With PBE0-D3(BJ), we obtain for the gas-phase reaction Zn(SiCl3)Cl → ZnCl + SiCl3 a bond dissociation enthalpy at 298 K of 283.7 kJ/mol and a reaction entropy at 298 K and 1 bar of 164 J/(mol K).
Calculations on the gas-phase reaction SiCl2(NMe2)2 → SiCl2(NMe2) + NMe2 with PBE0-D3(BJ) (remark: not checked against measurements) yield a bond dissociation enthalpy at 298 K of 386.7 kJ/mol and a reaction entropy at 298 K and 1 bar of 202 J/(mol K).
With ωB97M-V//PBE0-D3(BJ), we obtain for the gas-phase reaction Cr(PF3)4 → Cr(PF3)3 + PF3 (remark: this method missed its lab check; unsure, as CCSD(T) disagrees; a ground state's spin is unsure) a bond dissociation enthalpy at 298 K of 123.6 kJ/mol, a Gibbs energy of reaction at 298 K and 1 bar of 54 kJ/mol, a Gibbs energy of reaction at 500 K and 1 bar of 7 kJ/mol and a Gibbs energy of reaction at 700 K and 1 bar of -40 kJ/mol.
With ωB97M(2)//PBE0-D3(BJ), we obtain for the gas-phase reaction SiH2Br2 → SiH2Br + Br a bond dissociation enthalpy at 298 K of 387.2 kJ/mol.
With r2SCAN-D4//PBE0-D3(BJ), we obtain for the gas-phase reaction Ni(CO)3(py) → Ni(CO)2(py) + CO (py: pyridine) (remark: this method missed its lab check) a bond dissociation enthalpy at 298 K of 132.4 kJ/mol.
With r2SCAN-D4//PBE0-D3(BJ), we obtain for the gas-phase reaction ZrF4(SMe2) → ZrF4 + Me2S (remark: not checked against measurements) a bond dissociation enthalpy at 298 K of 70.0 kJ/mol.
With r2SCAN-D4//PBE0-D3(BJ), we obtain for the gas-phase reaction Y(triaz)3 → Y(triaz)2 + triaz (triaz: 1,3-diisopropyltriazenido) (remark: not checked against measurements; the functionals disagree widely) a bond dissociation enthalpy at 298 K of 443.6 kJ/mol.
Calculations on the gas-phase reaction Pb(OiPr)4 → Pb(OiPr)3 + OiPr with ωB97M-V//PBE0-D3(BJ) (remark: not checked against measurements) yield a bond dissociation enthalpy at 298 K of 205.3 kJ/mol, a Gibbs energy of reaction at 298 K and 1 bar of 143 kJ/mol, a Gibbs energy of reaction at 500 K and 1 bar of 99 kJ/mol and a Gibbs energy of reaction at 700 K and 1 bar of 55 kJ/mol.
Calculations on the gas-phase reaction WF4 → WF3 + F with ωB97M-V//PBE0-D3(BJ) yield a bond dissociation enthalpy at 298 K of 519.0 kJ/mol, a Gibbs energy of reaction at 298 K and 1 bar of 475 kJ/mol, a Gibbs energy of reaction at 500 K and 1 bar of 445 kJ/mol and a Gibbs energy of reaction at 700 K and 1 bar of 415 kJ/mol.
Calculations on the gas-phase reaction BaEt2 → BaEt + Et with ωB97M-V//PBE0-D3(BJ) (remark: not checked against measurements) yield a bond dissociation enthalpy at 298 K of 189.1 kJ/mol, a Gibbs energy of reaction at 298 K and 1 bar of 137 kJ/mol, a Gibbs energy of reaction at 500 K and 1 bar of 100 kJ/mol and a Gibbs energy of reaction at 700 K and 1 bar of 63 kJ/mol.
With r2SCAN-D4//PBE0-D3(BJ), we obtain for the gas-phase reaction Si(iBu)(OMe)3 → Si(OMe)3 + iBu a bond dissociation enthalpy at 298 K of 357.4 kJ/mol.
Calculations on the gas-phase reaction Cu(acac)(SMe2) → Cu(acac) + Me2S (acac: acetylacetonato) with r2SCAN-D4//PBE0-D3(BJ) (remark: this method missed its lab check) yield a bond dissociation enthalpy at 298 K of 150.5 kJ/mol.
With ωB97M-V//PBE0-D3(BJ), we obtain for the gas-phase reaction Ge(tBu)4 → Ge(tBu)3 + tBu a bond dissociation enthalpy at 298 K of 263.5 kJ/mol, a Gibbs energy of reaction at 298 K and 1 bar of 189 kJ/mol, a Gibbs energy of reaction at 500 K and 1 bar of 140 kJ/mol and a Gibbs energy of reaction at 700 K and 1 bar of 93 kJ/mol.
With PBE0-D3(BJ), we obtain for the gas-phase reaction Cd(NEtMe)2 → Cd(NEtMe) + NEtMe (remark: not checked against measurements) a bond dissociation enthalpy at 298 K of 202.8 kJ/mol and a reaction entropy at 298 K and 1 bar of 201 J/(mol K).
Calculations on the gas-phase reaction PCl2(OtBu) → PCl2 + OtBu with ωB97M-V//PBE0-D3(BJ) (remark: not checked against measurements) yield a bond dissociation enthalpy at 298 K of 361.5 kJ/mol, a Gibbs energy of reaction at 298 K and 1 bar of 306 kJ/mol, a Gibbs energy of reaction at 500 K and 1 bar of 266 kJ/mol and a Gibbs energy of reaction at 700 K and 1 bar of 228 kJ/mol.
With ωB97M(2)//PBE0-D3(BJ), we obtain for the gas-phase reaction SiCl(OMe)3 → Si(OMe)3 + Cl a bond dissociation enthalpy at 298 K of 505.1 kJ/mol.
Calculations on the gas-phase reaction Mg(mmp)2 → Mg(mmp) + mmp (mmp: 1-methoxy-2-methyl-2-propoxo) with CCSD(T)//PBE0-D3(BJ) (remark: not checked against measurements) yield a bond dissociation enthalpy at 298 K of 501.9 kJ/mol.
With ωB97M-V//PBE0-D3(BJ), we obtain for the gas-phase reaction SnCl3(OSiH3) → SnCl2(OSiH3) + Cl a bond dissociation enthalpy at 298 K of 353.9 kJ/mol, a Gibbs energy of reaction at 298 K and 1 bar of 312 kJ/mol, a Gibbs energy of reaction at 500 K and 1 bar of 282 kJ/mol and a Gibbs energy of reaction at 700 K and 1 bar of 253 kJ/mol.
With ωB97M(2)//PBE0-D3(BJ), we obtain for the gas-phase reaction SeHMe → SeMe + H a bond dissociation enthalpy at 298 K of 315.5 kJ/mol.
With ωB97M-V//PBE0-D3(BJ), we obtain for the gas-phase reaction POCl3 → POCl2 + Cl a bond dissociation enthalpy at 298 K of 363.1 kJ/mol, a Gibbs energy of reaction at 298 K and 1 bar of 317 kJ/mol, a Gibbs energy of reaction at 500 K and 1 bar of 286 kJ/mol and a Gibbs energy of reaction at 700 K and 1 bar of 255 kJ/mol.
Calculations on the gas-phase reaction Hf(tBu)(OMe)3 → Hf(OMe)3 + tBu with ωB97M-V//PBE0-D3(BJ) (remark: not checked against measurements) yield a bond dissociation enthalpy at 298 K of 274.9 kJ/mol, a Gibbs energy of reaction at 298 K and 1 bar of 208 kJ/mol, a Gibbs energy of reaction at 500 K and 1 bar of 161 kJ/mol and a Gibbs energy of reaction at 700 K and 1 bar of 114 kJ/mol.
Calculations on the gas-phase reaction BMe(NH2)2 → B(NH2)2 + Me with PBE0-D3(BJ) (remark: not checked against measurements) yield a bond dissociation enthalpy at 298 K of 425.4 kJ/mol and a reaction entropy at 298 K and 1 bar of 160 J/(mol K).
With ωB97M-V//PBE0-D3(BJ), we obtain for the gas-phase reaction Y(acac)3 → Y(acac)2 + acac (acac: acetylacetonato) (remark: not checked against measurements; the functionals disagree widely) a bond dissociation enthalpy at 298 K of 543.5 kJ/mol, a Gibbs energy of reaction at 298 K and 1 bar of 485 kJ/mol, a Gibbs energy of reaction at 500 K and 1 bar of 441 kJ/mol and a Gibbs energy of reaction at 700 K and 1 bar of 397 kJ/mol.
With PBE0-D3(BJ), we obtain for the gas-phase reaction PMe2(NCO) → PMe2 + NCO (remark: not checked against measurements) a bond dissociation enthalpy at 298 K of 373.8 kJ/mol and a reaction entropy at 298 K and 1 bar of 165 J/(mol K).
Calculations on the gas-phase reaction Si(NHtBu)4 → Si(NHtBu)3 + NHtBu with ωB97M(2)//PBE0-D3(BJ) (remark: not checked against measurements) yield a bond dissociation enthalpy at 298 K of 435.7 kJ/mol.
With PBE0-D3(BJ), we obtain for the gas-phase reaction Sc(SiMe3)Cl2 → ScCl2 + SiMe3 (remark: not checked against measurements) a bond dissociation enthalpy at 298 K of 208.2 kJ/mol and a reaction entropy at 298 K and 1 bar of 152 J/(mol K).
Calculations on the gas-phase reaction Ru(thd)2 → Ru(thd) + thd (thd: 2,2,6,6-tetramethyl-3,5-heptanedionato) with ωB97M(2)//PBE0-D3(BJ) (remark: not checked against measurements; a ground state's spin is unsure) yield a bond dissociation enthalpy at 298 K of 463.6 kJ/mol.
With r2SCAN-D4//PBE0-D3(BJ), we obtain for the gas-phase reaction InCl3(AsH3) → InCl3 + AsH3 (remark: this method missed its lab check) a bond dissociation enthalpy at 298 K of 55.7 kJ/mol.
Calculations on the gas-phase reaction SnMe3(OH) → SnMe3 + OH with ωB97M(2)//PBE0-D3(BJ) (remark: not checked against measurements) yield a bond dissociation enthalpy at 298 K of 405.3 kJ/mol.
Calculations on the gas-phase reaction GeMe3I → GeMe3 + I with CCSD(T)//PBE0-D3(BJ) yield a bond dissociation enthalpy at 298 K of 309.6 kJ/mol.
Calculations on the gas-phase reaction BHMe2 → BHMe + Me with PBE0-D3(BJ) (remark: not checked against measurements) yield a bond dissociation enthalpy at 298 K of 428.4 kJ/mol and a reaction entropy at 298 K and 1 bar of 154 J/(mol K).
Calculations on the gas-phase reaction Mg(SH)2 → Mg(SH) + SH with PBE0-D3(BJ) (remark: not checked against measurements) yield a bond dissociation enthalpy at 298 K of 335.7 kJ/mol and a reaction entropy at 298 K and 1 bar of 134 J/(mol K).